{"compound": "trigonal Zn₄PbMgTe₆", "space_group": "#156", "method": "r²SCAN", "average electron effective mass [m0]": 0.75}